Computed values

With r2SCAN+rVV10//rev-vdW-DF2, we obtain for RhCl(CO)2* + O* → RhCl(CO)* + CO2* on Rh(211) (7.5 O/nm² precoverage) (supercell area of 1.07 nm²) (remark: the same calculation in rev-vdW-DF2 missed its lab check on clean surfaces' barriers; the layer rearranges into a higher form than its reference, and a lower one may exist; the barrier may be too high, as the path starts above the reactants' lowest state; the barrier may be too low, as DFT didn't follow the whole path; the slab's lower magnetic state isn't used) a ΔE‡ from the separately adsorbed reactants of 1.76 eV.
With rev-vdW-DF2, we obtain for Ir(CH2CHCH2)(CO)3* + O* → Ir(CO)3* + CH2CH(CH2)O* on Ir(211) (7.7 O/nm² precoverage) (supercell area of 1.82 nm²) (remark: this method missed its lab check on clean surfaces' barriers; an adsorbed state may be short-lived; it may split as it lands; an earlier saddle may be higher) a ΔE‡ from the separately adsorbed reactants of 1.23 eV.